First-principles data

crystal; symmetry; case; theory; remark; result
free pair of neutral gold and lead atoms; -; lowest-energy state found, zero impact parameter, as a function of c.m. collision energy; scalar-relativistic PBE0; "not checked against measurements; lacks spin-orbit coupling, which matters here"; "distance of closest approach (at 1 eV) 2.055 Å; distance of closest approach (at 3 eV) 1.970 Å; distance of closest approach (at 10 eV) 1.803 Å; distance of closest approach (at 30 eV) 1.591 Å; distance of closest approach (at 100 eV) 1.322 Å"
low quartz (silicon(IV) oxide); -; Cu(i) center, spin state with total moment 0 μB for defect charge +1 and 1 μB for defect charge 0; DD-r2SCAN; "one charge is never the lowest (negative U); such values missed their lab check"; "vertical photoionization energy (electron release from charge 0) 5.31 eV; vertical emission energy if radiative (hole capture at charge 0) 5.27 eV"
boron nitride (BN); F-43m; As on N's site at the coherent twin boundary on (111), twinned by rotation, not reflection, net charge 0; r2SCAN meta-GGA; -; "Bader charge of As (on the site nearest the fault plane) -1.01 e; distance from As to its nearest atom (on the site nearest the fault plane) 1.819 Å; Bader charge of As (far from the fault) -1.05 e; distance from As to its nearest atom (far from the fault) 1.817 Å; relaxation volume (far from the fault) 13.5 Å³"
am-HfO2 with 6.7 F per nm² of surface; -; reaction HfCl4* → Hf vacancy + HfCl4(g) at a top Hf atom (originally bonded to 5 F and 1 O), 1.19 nm² slab cell; ωB97M-V//r2SCAN+rVV10; "not checked against measurements; a state may be metastable; one patch of a glass that a learned potential made; the surface is metastable, as it has a lower form"; desorption energy of the etch product 4.39 eV